DFT results

crystal & system & functional & remark & initial-state Zn 1s binding-energy shift (relative to its element's mean in the defect-free film) [eV] & initial-state Zn 1s binding-energy shift (relative to the same atom without the defect) [eV] \\
\hline
melt-quenched amorphous InGaZnO$_4$ (quench rate 3 K/ps) & Zn atom (bonded to 5 O; 3.05 Å from the defect) at interstitial H (charge -1; as H on metal; nearest metals Zn at 1.7 Å, In at 2.0 Å, Ga at 2.4 Å, Zn at 3.0 Å and Ga at 3.1 Å) & r2SCAN & not checked against measurements; a learned potential made the glass; usually not the lowest form at this charge; without the cell's charged background, about 0.2 eV higher per unit of positive charge; with the core hole its sign may differ & -0.33 & -0.06 \\